DFT results

Formula & System & Functional & Remark & Electronic reaction energy [eV] & Reaction free energy with each gas at 1 bar (200 °C) [eV] & Reaction free energy with each gas at 1 bar (300 °C) [eV] & Reaction free energy with each gas at 1 bar (400 °C) [eV] \\
\hline
reaction Ru(MeCp)2(g) + 24 N2O(g) → Ru(s) + 12 CO2(g) + 7 H2(g) + 24 N2(g) & - & RPBE//rev-vdW-DF2 & this method missed its lab check, putting depositions too far uphill & -56.22 & -70.56 & -73.08 & -75.65 \\
reaction Rh(acac)(cod)(g) + 63/2 O3(g) → Rh(s) + 11 CO2(g) + 2 CO(g) + 63/2 O2(g) + 19/2 H2O(g) & acac: acetylacetonate, cod: 1,5-cyclooctadiene & rev-vdW-DF2 & this method missed its lab check, putting depositions too far uphill & -103.97 & -118.91 & -122.09 & -125.19 \\
the reaction Mo(PhEt)2(g) → Mo(s) + 3/2 cyclo[C(CHCH2)CHCHCHCHCH](g) + 2 C2H4(g) & PhEt: ethylbenzene & rev-vdW-DF2 & this method missed its lab check, putting depositions too far uphill & 1.72 & -0.67 & -1.13 & -1.58 \\
the reaction NbCp(CO)4(g) + Si2Cl6(g) + 23/6 H2(g) → NbSi2(s) + 5/3 CH3CCH(g) + 4 CO(g) + 6 HCl(g) & - & RPBE//rev-vdW-DF2 & this method missed its lab check, putting depositions too far uphill & 7.65 & 3.05 & 2.14 & 1.24 \\
reaction PtF6(g) + 3 SiH3CH3(g) → PtSi(s) + 2 SiF3CH3(g) + 9/2 H2(g) + CH3(g) & - & r2SCAN+rVV10//rev-vdW-DF2 & this method missed its lab check, putting depositions too far uphill & -16.99 & -19.02 & -19.40 & -19.78 \\
reaction Co(CO)3(NO)(g) + 9/2 SiH2I2(g) → CoSi2(s) + 5/2 SiI2(g) + 3 CO(g) + NH3(g) + H2O(g) + 4 HI(g) & - & rev-vdW-DF2 & this method missed its lab check, putting depositions too far uphill & 3.64 & -0.23 & -1.03 & -1.82 \\
reaction IrH(CO)4(g) + 9/4 O2(g) → Ir(s) + 4 CO2(g) + 1/2 H2O(g) & - & rev-vdW-DF2 & this method missed its lab check, putting depositions too far uphill & -11.40 & -11.60 & -11.67 & -11.75 \\
reaction Ti(CH3)2Cp2(g) + 7/2 [AlCl3]2(g) + 17/2 H2(g) → Al3Ti(s) + 2 AlCp(g) + 2 Al(CH3)Cl2(g) + 17 HCl(g) & - & rev-vdW-DF2 & this method missed its lab check, putting depositions too far uphill & 22.75 & 16.41 & 15.14 & 13.89 \\
reaction Ni(PF$_3$)$_4$(g) + 1/3 Si$_3$H$_8$(g) → NiSi(s) + 4 PF$_3$(g) + 4/3 H$_2$(g) & - & r2SCAN+rVV10//rev-vdW-DF2 & this method missed its lab check, putting depositions too far uphill & 1.44 & -1.55 & -2.11 & -2.65 \\
reaction Ru(Me-amd)2(CO)2(g) + 3 [AlH(CH3)2]2(g) → RuAl6(s) + 2 CH3CHNCH3(g) + CH2NH(g) + HCN(g) + 2 CO(g) + 3 H2(g) + 12 CH3(g) & Me-amd: N,N'-dimethylacetamidinate & rev-vdW-DF2 & this method missed its lab check, putting depositions too far uphill & 26.08 & 13.19 & 10.85 & 8.54 \\
reaction Ta(CH3)3Cl2(g) + 4 [Al(CH3)2Cl]2(g) → Al3Ta(s) + 5 Al(CH3)Cl2(g) + 14 CH3(g) & - & rev-vdW-DF2 & this method missed its lab check, putting depositions too far uphill & 28.60 & 17.33 & 15.30 & 13.29 \\
reaction RuSi(s) + SiH2I2(g) → 1/2 Ru2Si3(s) + 1/2 SiI4(g) + H2(g) & - & optB88-vdW//rev-vdW-DF2 & not checked against measurements & -0.41 & -0.57 & -0.60 & -0.63 \\
reaction 5 MoO2Br2(g) + 8 SiCl4(g) + 21 H2(g) → Mo5Si3(s) + 5 SiBr2Cl2(g) + 22 HCl(g) + 10 H2O(g) & - & RPBE//rev-vdW-DF2 & this method missed its lab check, putting depositions too far uphill & 9.89 & 8.21 & 7.47 & 6.76 \\
reaction 8 IrSi(s) + Si2H6(g) → 2 Ir4Si5(s) + 3 H2(g) & - & optB88-vdW//rev-vdW-DF2 & not checked against measurements & -1.35 & -2.13 & -2.28 & -2.42 \\
reaction Ti(CH3CH(CH3)O)4(g) + 2 SiH2I2(g) → TiSi2(s) + 4 CH3C(CH3)O(g) + 2 H2(g) + 4 HI(g) & - & rev-vdW-DF2 & this method missed its lab check, putting depositions too far uphill & 7.82 & 2.13 & 1.13 & 0.13 \\
reaction 5/8 WSi2(s) + WCl5(g) → 13/8 W(s) + 5/4 SiCl4(g) & - & RPBE//rev-vdW-DF2 & this method missed its lab check, putting depositions too far uphill & -2.33 & -2.37 & -2.37 & -2.38 \\